Computed values

formula; space group; system; method; result; experiment
SnGe5; P3m1; In substituting for Sn, 1 in 4; GGA-PBE; "cell parameter a 4.170 Å; lattice parameter c 10.31 Å; avg. dopant–NN distance (4 neighbors) 2.616 Å; relative change in volume per atom -0.271 %"; -
ordered In0.5Ga0.5Te; P63mc; -; PBE+D3(BJ); "cell parameter a 4.177 Å; lattice parameter c 17.13 Å; density 5.643 g/cm³; average nearest-neighbor distance ⟨d_NN⟩ 2.689 Å; mean layer spacing 8.565 Å"; -
ordered Al0.75In0.25N; Pm-3m; -; GGA-PBEsol; cell parameter a 4.251 Å; -
spinel Co3S4; -; -; GGA-PBEsol; cell parameter a 9.148 Å; a = 9.401 Å (linnaeite, spinel type, 298 K, X-ray diffraction)